First-principles data

We ran BEEF-vdW on Pb substituting for Sb in Sc4CSb2 (I4/mmm) (1 in 10) (remark: doubtful: it includes the strain energy of another functional's geometry) and found that its substitution energy is 0.89 eV.

When a rhenium atom occupying a manganese lattice site (ReMn) in GaGeMn (P4/nmm) (1 in 8) is calculated with SCAN+rVV10 (remark: doubtful: it includes the strain energy of another functional's geometry), the substitution energy is 0.12 eV.

We ran DFT-LDA on a zinc atom occupying a cadmium lattice site (ZnCd) (site 2 of 2) in Cd₅HgSe₆ (P31m) (1 in 15) (remark: doubtful: it includes the strain energy of another functional's geometry) and found that its substitution energy is -0.05 eV.

We ran SevenNet-0 (machine-learned potential) on a ruthenium atom occupying a silicon lattice site (RuSi) in Ni₂Si₂Zr (I4/mmm) (1 in 10) and found that its substitution energy is 1.64 eV.

When a lead atom occupying an indium lattice site (PbIn) in Au₄InZn₃ (Pmma) (1 in 4) is calculated with OFR2 (remark: doubtful: it includes the strain energy of another functional's geometry), the substitution energy is 0.77 eV.

We ran optB88-vdW on a lead atom occupying an indium lattice site (PbIn) (site 2 of 2) in GaIn₂P₃ (P2₁) (1 in 8) (remark: doubtful: it includes the strain energy of another functional's geometry) and found that its substitution energy is 1.42 eV.

When Ni substituting for Pt (site 2 of 4) in Zr2Pt9Sn (P4/mmm) (1 in 18) is calculated with DFT (PBEsol), the substitution energy is 0.68 eV.

When an arsenic atom occupying a selenium lattice site (AsSe) (site 1 of 2) in BeCdSe₂ (Pmc2₁) (1 in 16) is calculated with DFT-LDA (remark: doubtful: it includes the strain energy of another functional's geometry), the substitution energy is 2.09 eV.

We ran r2SCAN+SOC on an indium atom occupying a zinc lattice site (InZn) in Cu₃Ni₄Zn (I4/mmm) (1 in 4) and found that its substitution energy is 0.10 eV.

When Zr substituting for V (site 1 of 3) in NbVNi (Amm2) (1 in 12) is calculated with r2SCAN+SOC, the substitution energy is 1.60 eV.

When a lead atom occupying a vanadium lattice site (Pb_V) in high-pressure delta-vanadium pentoxide (1 in 8) is calculated with r2SCAN meta-GGA, the substitution energy is 7.63 eV.

We ran BEEF-vdW on a gold atom occupying a cobalt lattice site (AuCo) (next to 5 Hf and 2 Zr) in ordered Hf₁.₅Zr₀.₅Co (Pmc2₁) (1 in 8) and found that its substitution energy is 0.23 eV.

We ran r2SCAN meta-GGA on an arsenic atom occupying a silicon lattice site (AsSi) in YSi₂ (yttrium disilicide) (P6/mmm) (1 in 24) and found that its substitution energy is 0.02 eV.

We ran r2SCAN meta-GGA on a carbon atom occupying a nitrogen lattice site (CN) (site 4 of 6) in AlB₂N₃ (Pm) (1 in 36) and found that its substitution energy is 3.65 eV.

We ran PET-MAD-S 1.6 (machine-learned potential) on Sn substituting for In in PdZnIn4 (P4/mmm) (1 in 16) and found that its substitution energy is 0.14 eV.

When an indium atom occupying a platinum lattice site (InPt) (site 3 of 5) in Pt₅S₄Se₅Te (P3m1) (1 in 15) is calculated with rev-vdW-DF2 (remark: doubtful: it includes the strain energy of another functional's geometry), the substitution energy is -0.03 eV.

We ran DFT (PBEsol) on Sb substituting for S (next to 3 Cu and 1 Ge) in Cu2GeS3 (Imm2) (1 in 15) and found that its substitution energy is 1.89 eV.

We ran r2SCAN meta-GGA on a gallium atom occupying a scandium lattice site (GaSc) (next to 3 As, 2 S and 1 Sb) in As₃S₂SbSc₆ (P1̄) (1 in 18) and found that its substitution energy is 3.19 eV.

When a germanium atom occupying a tin lattice site (GeSn) (next to 3 Se and 3 Te) in Pb₅Se₂Sn₂Te₅ (Cm) (1 in 6) is calculated with optB88-vdW (remark: doubtful: it includes the strain energy of another functional's geometry), the substitution energy is 0.66 eV.

We ran r2SCAN+rVV10 on Pd substituting for Ni in Na2NiH4 (I4/mmm) (1 in 9) and found that its substitution energy is -0.25 eV.

We ran HSE06 hybrid DFT on Mn substituting for Al (12-fold site) in Fe5Al8 (I-43m) (1 in 16) (remark: doubtful: it includes the strain energy of another functional's geometry) and found that its substitution energy is 0.10 eV.

We ran MACE-MPA-0 (machine-learned potential) on Ta substituting for W in WMoS2Se2 (Pmn21) (1 in 4) (remark: doubtful: it includes the strain energy of another functional's geometry) and found that its substitution energy is -0.62 eV.

We ran HSE06 hybrid DFT on Li substituting for Cu (site 1 of 4) in Mg3Cu8In (Cm) (1 in 24) (remark: doubtful: it includes the strain energy of another functional's geometry) and found that its substitution energy is -0.10 eV.

We ran BEEF-vdW on a cadmium atom occupying an aluminum lattice site (CdAl) (14-fold site) in Al₂Ni₄ScTi (P4/mmm) (1 in 8) (remark: doubtful: it includes the strain energy of another functional's geometry) and found that its substitution energy is 1.29 eV.

We ran DFT (PBEsol) on an indium atom occupying a magnesium lattice site (InMg) in CuMgY (Pbcm) (1 in 8) and found that its substitution energy is -0.81 eV.

We ran HSE06 hybrid DFT on Ba substituting for Cs in CsHF (C2/m) (1 in 8) (remark: doubtful: it includes the strain energy of another functional's geometry) and found that its substitution energy is -0.74 eV.

When a zinc atom occupying an aluminum lattice site (ZnAl) in AlRhRuTi (F4̄3m) (1 in 8) is calculated with DFT (PBEsol), the substitution energy is 1.44 eV.

When a phosphorus atom occupying a tellurium lattice site (PTe) in KMgSiTe₄Tl (I222) (1 in 16) is calculated with HSE06 hybrid DFT, the substitution energy is 1.81 eV.

When a nitrogen atom occupying a sulfur lattice site (NS) in luzonite AsCu₃S₄ (1 in 16) is calculated with r2SCAN meta-GGA, the substitution energy is 1.94 eV.

We ran PET-OMat-S (machine-learned potential) on a gallium atom occupying a cadmium lattice site (GaCd) in ordered Mg₀.₇₅Cd₀.₂₅O (Pmn2₁) (1 in 4) and found that its substitution energy is -0.73 eV.

We ran r2SCAN+rVV10 on Ag substituting for Ir in Y2IrSi2 (C2/m) (1 in 6) and found that its substitution energy is 1.90 eV.

We ran r2SCAN+D3(BJ)-ATM on Ir substituting for Si (site 2 of 5) in 15R-SiC (R3m) (1 in 20) and found that its substitution energy is 4.83 eV.